1. bixbyite In2O3, substitutional nitrogen on the oxygen site next to substitutional magnesium on the indium site, charge +2, C1 symmetry, local vibrational mode: the highest of 2, mainly a stretch of O-N: RPBE at r²SCAN's lattice (remark: its lab check passed, but had no case like this) harmonic wavenumber 1356 cm-1
2. perovskite-phase SrTiO3 with Nd occupying 3 of the Sr sites and Al occupying 3 of the Ti sites in 8 formula units, one quasi-random cell, stress-free, space group P1, pseudocubic axes a ≤ b ≤ c: DFT-LDA (remark: not checked against measurements) lattice constant a 3.784 Å, lattice constant b 3.791 Å, lattice constant c 3.828 Å, volume per formula unit 54.90 Å³, mean bond angle at the anions that join octahedra 166.5 degrees, largest deviation of a cell angle from 90° 0.3 degrees
3. adsorbed Co(cyclo[C(CHCH3)CHCHCHCH])(EtCp) on the Co(0001) slab: rev-vdW-DF2 (remark: an adsorbate's ring lies on the surface, and has nearly left its metal) longest Co-H bond length within the adsorbate 1.82 Å, longest C-H bond length within the adsorbate 1.16 Å
4. gas-phase dissociative electron attachment e⁻ + TeMe(OSiMe3) → TeMe⁻ + OSiMe3: B2GP-PLYP-D3(BJ)//ωB97X-D3(BJ) (remark: not checked against measurements) thermochemical threshold energy at 0 K 1.24 eV
5. HfO2-on-SiO2 dielectric stack on the (110) surface of silicon, O atom (bonded to 3 Hf at 2.01 to 2.15 Å; 1.7 Å from the defect's centre; 0.8 Å into the amorphous HfO2 from the SiO2/HfO2 interface nearest the channel's upper face) at an O vacancy (charge +2; 0.6 Å into the amorphous SiO2 from the SiO2/HfO2 interface nearest the channel's upper face) in a stack: HSE06 ΔSCF (remark: atoms' shifts narrowly missed their lab check; one small model of the interface; includes a wider rearrangement of the stack) core-level O 1s binding-energy shift (relative to the same atom without the defect) 1.04 eV
6. orthorhombic Hf0.5Zr0.5O2 between W(001) electrodes with 6.0 more O per nm², added F atom (bonded to 2 Zr at 2.05 to 2.13 Å with an angle of 133°; 2.4 Å into the orthorhombic Hf0.5Zr0.5O2 from the electrode's outer plane that the polarization points towards) at F on O's site (2.4 Å into the orthorhombic Hf0.5Zr0.5O2 from the electrode's outer plane that the polarization points towards) in a stack: r²SCAN ΔSCF (remark: atoms' shifts narrowly missed their lab check; one small model of the interface; the stack has a lower, rebuilt form; the oxide's binding energies are probably too high) core-level F 1s binding energy (from the Fermi level, calibrated to one measured line) 685.61 eV
7. the reaction CH3OH* → CH2OH* + H* on Ru(0001) precovered with 1.9 (Cp) per nm², 1.59 nm² cell: harmonic transition-state theory on RPBE//rev-vdW-DF2 (remark: any barrier to entering the layer is left out) log10 of the reaction probability per collision from the gas (300 °C, if the layer doesn't block it) -12.8
8. splitting of surface-bound HCHO into surface-bound CH2 and O on the iridium (111) surface already carrying 1.9 ethylcyclopentadienyl ligands per square nanometer, 1.61 nm² cell: rev-vdW-DF2 (remark: this method missed its lab check on clean surfaces' barriers; any barrier to entering the layer is left out) energy of the transition state relative to the gas-phase reactant -0.03 eV
9. SiO2 in P3121, cleavage on the (11-20) plane, α-quartz structure, a corrugated cut whose sides interlock by 1.05 Å, with O outermost on both sides: r²SCAN+rVV10 on r²SCAN geometries (remark: not checked against measurements; may depend on the slab's thickness) rigid work of separation (both faces together, unrelaxed) 7.84 J/m²
10. hydroxyl-covered monoclinic ZrO2(-111) with a bridging OH density of 4.5 × 10¹⁴ cm⁻², Cl atom (in Cl2Hf; bonded to Hf, and to Zr of the surface) of the adsorbed product of the step O-H* + O-HfCl3* → (O)2HfCl2* + HCl (earlier: HfCl4 binds at O-H and loses Cl as HCl), coverage 0.75 per nm²: HSE06 ΔSCF on r²SCAN+rVV10 geometries (remark: its lab check passed, but had no case like this; the product may have lower forms) core-level Cl 2p3/2 binding energy (from the vacuum level of the adsorbate-free surface, calibrated to one measured line) 203.19 eV
11. Cu monomer at an A step (square microfacet) on Ti(0001): transition-state theory on RPBE with PBEsol's prefactor (remark: the same calculation in r2SCAN+rVV10 missed its lab check on barriers; only a scale, as the barrier is under 3 kT) rate per path of hopping on the terrace (25 °C) 4.6e+11 s⁻¹, rate per path of hopping on the terrace (100 °C) 6.2e+11 s⁻¹, rate per path of hopping on the terrace (250 °C) 8.9e+11 s⁻¹, rate per path of hopping on the terrace (400 °C) 1.1e+12 s⁻¹
12. freestanding HfO2 membrane with (101) faces and 5 cation layers, derived from the tetragonal P42/nmc polymorph, indexed on a 3.6 × 3.6 × 5.2 Å cell, with 5 H2O taken up on each face per 45 Å² cell: one-shot HSE06 on r²SCAN+rVV10 orbitals and geometries (remark: not checked against measurements; it may have no barrier to the lower form; only metastable) energy relative to the bulk monoclinic (P21/c) phase and free H2O at 0 K 49.8 meV per cation
13. bare TiN(100), one impact of a neutral 15 eV Ar atom, incident along the normal, aimed at a point 0.1 Å from the highest atom, which is N, on a line that passes 0.10 Å from N at the top and 0.10 Å from Ti 2.2 Å below the top, slab at 0 K, at the moment of the greatest force on the projectile: r2SCAN meta-GGA (remark: not checked against measurements; one trajectory, not a mean) potential energy (relative to the slab at rest and the projectile far away) 10.09 eV
14. Si, substitutional zinc impurity next to a substitutional carbon impurity, in its lowest form at each charge: r2SCAN meta-GGA lowest principal value of the elastic dipole (positive if it expands the crystal) (charge -2, Fermi level at the valence band top) -14.6 eV, middle principal value of the elastic dipole (positive if it expands the crystal) (charge -2, Fermi level at the valence band top) -14.6 eV, highest principal value of the elastic dipole (positive if it expands the crystal) (charge -2, Fermi level at the valence band top) -12.5 eV
15. gas-phase dissociative electron attachment e⁻ + GeMe3(NiPr2) → GeMe3 + NiPr2⁻: ωB97M-V//ωB97X-D3(BJ) (remark: not checked against measurements) thermochemical threshold energy at 0 K 2.40 eV
16. AlH(CH3)2Cl surface species on a NiAl(100) slab with aluminum termination: rev-vdW-DF2 (remark: a bond is so stretched that an adsorbate may be little more than its pieces; some starts fell apart, so it may be short-lived) Al-H bond length within the adsorbate 1.86 Å